DFT results

hexagonal La₂O₃ (P3̄m1), substitutional Cr impurity at the La site, charge +1, spin 1, about C3v symmetry, nucleus: Cr with 4 O at 1.77 to 1.82 Å, part of the defect and with the most spin; PBEsol on HSE06 geometries (remark: not checked against measurements); CQ(⁵³Cr) -2.50 MHz
tetragonal rutile SnO₂, substitutional Cr impurity at the Sn site, charge +1, spin 1/2, about D2h symmetry, nucleus: Cr with 6 O at 1.89 to 1.90 Å, part of the defect and with the most spin; r2SCAN on HSE06 geometries (remark: not checked against measurements; the ground state is unsure); CQ(⁵³Cr) -29.3 MHz
α-Al2O3 (R-3c), Cr on Al's site, charge -2, spin 5/2, about C3 symmetry, nucleus: Cr with 3 O at 2.01 Å, part of the defect and with the most spin; HSE06 (remark: not checked against measurements); CQ(⁵³Cr) -33.7 MHz; electric field gradient asymmetry parameter 0.00
wurtzite AlN (P63mc), Cr on Al's site, charge +1, spin 1, about C3v symmetry, nucleus: Cr with 4 N at 1.86 to 1.89 Å, part of the defect and with the most spin; HSE06 (remark: not checked against measurements); CQ(⁵³Cr) -0.28 MHz